We ran PBE on the (11-20) surface of KMgAs in P6₃mc (6.7 Å film) and found that its ionization potential (IP) is 3.69 eV.
We ran r²SCAN on a neutral missing aluminum atom in AlBN₂ in P3m1 (under -1% of biaxial strain in the (0001) plane, 36-atom cell, from the pure elements) (remark: doubtful: it includes the strain energy of another functional's geometry) and found that its formation energy is 7.64 eV.
We ran PBEsol on Y₂Fe₃CoB₄ in C222 and found that its D_calc is 6.320 g/cm³, its avg. NN distance rNN is 2.162 angstrom, its a-axis length is 5.058 angstrom, its lattice parameter b is 9.194 angstrom, its c is 5.057 angstrom and its mean bond length at the Co site for 4-fold coordination is 1.983 angstrom.
We ran MACE-MPA-0 (machine-learned potential) on LiBaGaP₂ in I-4m2 and found that its elastic stiffness c44 is 16.32 GPa, its Poisson's ratio (Voigt–Reuss–Hill average) is 0.285, its vL (polycrystal) is 4.245 km s⁻¹, its polycrystalline shear wave velocity is 2.328 km s⁻¹ and its elastic Debye temperature θD is 276.0 K.
When ordered Ta₀.₅Nb₀.₅Al₃ in C2/m is calculated with SevenNet-0 (machine-learned potential), the modulus of rigidity (Hill average) is 26.92 GPa, the Young's modulus E in the Hill approximation is 75.45 GPa and the Poisson's ratio (Voigt–Reuss–Hill average) is 0.402.
We ran r²SCAN on a neutral magnesium-on-palladium antisite defect in B2 MgPd (32-atom cell, Mg-rich) and found that its formation energy is 0.00 eV.
When a neutral Pb-on-Rh antisite in RhPb2 in I4/mcm (24-atom cell, Rh-rich) is calculated with PBE, the formation energy is 1.69 eV.
We ran LDA on the (1 0 0) surface of AgCuAs₂S₂ in Pmn2₁ (5.8 Å film) and found that its conduction band minimum below the vacuum level is 4.19 eV.
We ran r²SCAN on N substituting for O (site 3 of 3) in HfSn3O8 in C222 (12.5% N) (remark: doubtful) and found that its largest local spin magnetic moment μ_spin is 0.630 Bohr magnetons.
We ran PBEsol on a neutral missing tungsten atom in TaWO₄ in Cmmm (24-atom cell) and found that its DOS near EF (about ±0.4 eV) is 0.271 states/eV per atom.
When ordered Zr₀.₅Ti₀.₅O₂ in Pmmm is calculated with SevenNet-0 (machine-learned potential), the atomic volume is 12.1 Å³ per atom.
We ran PBEsol on FeAs₄ in C2/c and found that its lowest optical phonon frequency at Γ (imaginary shown as negative) is 68.99 cm-1.
We ran PBEsol on GaAl₅P₄Sb₂ in Cm and found that its formation energy per atom is -0.32 eV atom⁻¹.
We ran AM05 on a substitutional tellurium impurity at the bromine site in a sheet of gold(I) bromide (AuBr) (25% Te) (remark: doubtful: the cells may differ in a second way, such as a distortion that only some of them made, so their differences needn't come from the stated change) and found that its E_vac − EF is 5.33 eV.
We ran PET-OMat-S+D3(BJ) (machine-learned potential) on BiSbI₆ in R3 and found that its atomic volume is 41.2 Å³ per atom.
We ran PBEsol on the (11-20) surface of HfZrCN in R3m (4.9 Å film) and found that its E_vac − EF is 3.00 eV.
When TaZrS₄ in P2/m is calculated with PBEsol, the DOS near EF (about ±0.4 eV) is 0.348 states/eV per atom.
When the (1 0 0) surface of TiMo₆ in C2/m (8.9 Å film) is calculated with PET-OMat-S (machine-learned potential), the surface energy per unit area is 2.97 J/m².
When the (010) surface of M'-YTaO4 in P2/c (5.4 Å film) is calculated with BLYP (remark: doubtful: it includes the strain energy of another functional's geometry), the surface energy per unit area is 0.42 J/m².
We ran LDA on Hf2O2STe in P21 and found that its computed band gap Eg is 1.68 eV.
When the (110) surface of IrCuAl2 in Cmme (8.7 Å film) is calculated with r2SCAN+SOC, the DOS near EF (about ±0.2 eV) is 0.364 states/eV per atom.
We ran PET-OMat-S (machine-learned potential) on RuCoNiPt₂Al₅ in Amm2 and found that its bulk modulus B is 177 GPa.
We ran r²SCAN on As substituting for Se in Pb3SSe2 in I4/mmm (1 in 10) and found that its computed maximum gap around the Fermi energy is 0.506 eV and its computed energy gap between occupied and unoccupied states is 0.000 eV.
We ran PBEsol on NiPt₃Si₄ in Pm and found that its DOS near EF (about ±0.4 eV) is 0.270 states/eV per atom, its modulus of rigidity (Hill average) is 81.72 GPa, its Young's modulus E in the Hill approximation is 215.0 GPa and its Poisson's ratio (Voigt–Reuss–Hill average) is 0.316.
When YIn₂N₃ in P-3m1 is calculated with PBEsol, the atomic volume is 13.1 Å³ per atom.
We ran PBE on Cs₂SnBr₃I₃ in Fmm2 and found that its D_calc is 4.170 g/cm³, its avg. NN distance rNN is 3.067 angstrom, its a-axis length is 11.61 angstrom, its lattice parameter b is 11.71 angstrom, its c is 11.77 angstrom and its ⟨dNN⟩ for Br is 2.673 angstrom.
When the (0 1 0) surface of RhCo₄ in Immm (7.0 Å film) is calculated with PBEsol, the DOS near EF (about ±0.2 eV) is 1.311 states/eV per atom, the near-EF spin polarization is -50.84 % and the largest local spin magnetic moment μ_spin is 1.839 Bohr magnetons.
When MgCl2 in Pmma is calculated with LDA (VWN), the computed Eg^dir is 4.073 eV. Experiment gives MgCl2 (R-3m) a band gap of 9.2 eV.
We ran PBE on TaMo₃S₅Se₃ in Pm (remark: doubtful: it includes the strain energy of another functional's geometry) and found that its formation energy per atom is -0.83 eV atom⁻¹.
We ran LDA on the (11-20) surface of AgInSn in P3m1 (3.5 Å film) and found that its E_vac − EF is 4.58 eV.
When a neutral missing aluminum atom (site 2 of 4) in ordered Ga₀.₅Al₀.₅P₀.₈₇₅As₀.₁₂₅ in P3m1 (48-atom cell) is calculated with LDA (remark: doubtful: the moment doesn't fit the electron count, so bands are partly filled on this k-mesh), the net μ_spin per cell is 0.887 Bohr magnetons and the largest local spin magnetic moment μ_spin is 0.183 Bohr magnetons.
When the (11-20) surface of HfNbCN in P3m1 (4.6 Å film) is calculated with PBEsol, the E_vac − EF is 3.86 eV.